Calculated properties

elementary step SiH2N(C(CH3)(NCH3))(CH3)* → SiH2* + Me-amd* over Si-terminated RhSi(011) (structure type MnP, b < a < c setting), Me-amd: N,N'-dimethylacetamidinate
functional: harmonic transition-state theory on optB88-vdW//rev-vdW-DF2
remark: the same calculation in rev-vdW-DF2 missed its lab check on barriers
log10 of the forward rate constant in s⁻¹ (200 °C): 7.6
log10 of the forward rate constant in s⁻¹ (300 °C): 8.5
log10 of the forward rate constant in s⁻¹ (400 °C): 9.1
log10 of the backward rate constant in s⁻¹ (300 °C, per site at unit coverages): 8.6

bond scission in adsorbed AlH3(N(CH3)3) yielding the adsorbates AlH3 and N(CH3)3 on the Ru(0001) facet
functional: harmonic transition-state theory on RPBE//rev-vdW-DF2
remark: it probably has a faster way to split
log10 of the forward rate constant in s⁻¹ (200 °C): 1.9
log10 of the forward rate constant in s⁻¹ (300 °C): 4.0
log10 of the forward rate constant in s⁻¹ (400 °C): 5.5
log10 of the backward rate constant in s⁻¹ (300 °C, per site at unit coverages): 11.8
log10 of the reaction probability per collision from the gas (300 °C): 0.0

reaction Ti(N(CH3)2)Cl* → Ti(N(CH3)2)* + Cl* on Si-terminated C49-TiSi2(021) (axes a < c < b)
functional: harmonic transition-state theory on r2SCAN+rVV10//rev-vdW-DF2
remark: the same calculation in rev-vdW-DF2 missed its lab check on barriers
log10 of the forward rate constant in s⁻¹ (200 °C): 5.6
log10 of the forward rate constant in s⁻¹ (300 °C): 7.0
log10 of the forward rate constant in s⁻¹ (400 °C): 8.0
log10 of the backward rate constant in s⁻¹ (300 °C, per site at unit coverages): 7.9

CHNC(CH3)NC* dissociation to CNC(CH3)NC* + H* at the (111) surface of rhodium
functional: harmonic transition-state theory on r2SCAN+rVV10//rev-vdW-DF2
remark: the same calculation in rev-vdW-DF2 missed its lab check on barriers; no saddle, as the path falls straight to the products; the slab's lower magnetic state isn't used
log10 of the forward rate constant in s⁻¹ (200 °C): 5.3
log10 of the forward rate constant in s⁻¹ (300 °C): 6.8
log10 of the forward rate constant in s⁻¹ (400 °C): 7.8
log10 of the backward rate constant in s⁻¹ (300 °C, per site at unit coverages): 1.7

MoO2(NH2)* → MoO(NH2)* + O* on the Mo/N-terminated β-Mo2N(001) surface
functional: harmonic transition-state theory on optB88-vdW//rev-vdW-DF2
remark: the same calculation in rev-vdW-DF2 missed its lab check on barriers
log10 of the forward rate constant in s⁻¹ (200 °C): 2.8
log10 of the forward rate constant in s⁻¹ (300 °C): 4.6
log10 of the forward rate constant in s⁻¹ (400 °C): 5.8
log10 of the backward rate constant in s⁻¹ (300 °C, per site at unit coverages): 7.0

the reaction P2* → 2 P* on Al/Ir-terminated IrAl(110)
functional: harmonic transition-state theory on optB88-vdW//rev-vdW-DF2
remark: the same calculation in rev-vdW-DF2 missed its lab check on barriers; an adsorbate's atoms are at most weakly bonded to each other; no saddle, and the path may rise further
log10 of the forward rate constant in s⁻¹ (200 °C): 12.1
log10 of the forward rate constant in s⁻¹ (300 °C): 12.2
log10 of the forward rate constant in s⁻¹ (400 °C): 12.3

elementary step SiF2I2* + * → SiFI2* + F* on Mo3Si(110) with Si termination
functional: harmonic transition-state theory on r2SCAN+rVV10//rev-vdW-DF2
remark: the same calculation in rev-vdW-DF2 missed its lab check on barriers
log10 of the forward rate constant in s⁻¹ (200 °C): -3.0
log10 of the forward rate constant in s⁻¹ (300 °C): -0.2
log10 of the forward rate constant in s⁻¹ (400 °C): 1.8
log10 of the backward rate constant in s⁻¹ (300 °C, per site at unit coverages): -2.8
log10 of the reaction probability per collision from the gas (300 °C): -3.1

SiHF3* dissociation to SiHF2* + F* at the (111) surface of molybdenum
functional: harmonic transition-state theory on rev-vdW-DF2
remark: this method missed its lab check on barriers; it probably has a faster way to split; the saddle is mainly another motion than the bond's breaking
log10 of the forward rate constant in s⁻¹ (200 °C): 10.7
log10 of the forward rate constant in s⁻¹ (300 °C): 11.0
log10 of the forward rate constant in s⁻¹ (400 °C): 11.2
log10 of the backward rate constant in s⁻¹ (300 °C, per site at unit coverages): -4.0
log10 of the reaction probability per collision from the gas (300 °C): -1.8

SiBr2I* → SiBrI* + Br* on the Si-terminated tetragonal MoSi2(112) surface
functional: harmonic transition-state theory on RPBE//rev-vdW-DF2
remark: the saddle has no imaginary mode on a rigid slab
log10 of the forward rate constant in s⁻¹ (200 °C): 8.7
log10 of the forward rate constant in s⁻¹ (300 °C): 9.4
log10 of the forward rate constant in s⁻¹ (400 °C): 9.8
log10 of the backward rate constant in s⁻¹ (300 °C, per site at unit coverages): 6.6

Ni(CH2CHCH2)2* + H* → Ni(CH2CHCH2)* + CH3CHCH2* on Ni(111)
functional: harmonic transition-state theory on RPBE//rev-vdW-DF2
remark: the saddle is only one stage's, and another may be higher; DFT didn't follow the whole path
log10 of the forward rate constant in s⁻¹ (200 °C, per site at unit coverages): 1.6
log10 of the forward rate constant in s⁻¹ (300 °C, per site at unit coverages): 3.7
log10 of the forward rate constant in s⁻¹ (400 °C, per site at unit coverages): 5.2
log10 of the backward rate constant in s⁻¹ (300 °C, per site at unit coverages): -1.8

elementary step Al(C2H5)F* + * → Al(C2H5)* + F* on RuAl(100) with Al termination
functional: harmonic transition-state theory on RPBE//rev-vdW-DF2
log10 of the forward rate constant in s⁻¹ (200 °C): 3.8
log10 of the forward rate constant in s⁻¹ (300 °C): 5.4
log10 of the forward rate constant in s⁻¹ (400 °C): 6.5
log10 of the backward rate constant in s⁻¹ (300 °C, per site at unit coverages): 9.4

elementary step CH3I* + * → CH3* + I* on CoSi2(111) with Si termination
functional: harmonic transition-state theory on r2SCAN+rVV10//rev-vdW-DF2
remark: the same calculation in rev-vdW-DF2 missed its lab check on barriers
log10 of the forward rate constant in s⁻¹ (200 °C): 5.1
log10 of the forward rate constant in s⁻¹ (300 °C): 6.5
log10 of the forward rate constant in s⁻¹ (400 °C): 7.4
log10 of the backward rate constant in s⁻¹ (300 °C, per site at unit coverages): -7.1
log10 of the reaction probability per collision from the gas (300 °C): -3.3